Simulation summary

Task: estimate the DFT-r2SCAN result for an O atom (bonded to 2 Ga and 1 Zn; 3.11 Å from the defect) at an O vacancy holding one H (charge +1; as H on metal; the missing O was bonded to 1 Ga and 2 Zn; nearest metals Ga at 1.6 Å, Zn at 2.0 Å, Zn at 2.1 Å, Zn at 3.4 Å and Ga at 3.6 Å) in low-density amorphous InGaZnO4 (5.24 g/cm³) (remark: such values missed their lab check; a learned potential made the glass).
Answer: ¹⁷O quadrupolar coupling constant C_Q 4.07 MHz and quadrupolar asymmetry parameter ηQ 0.38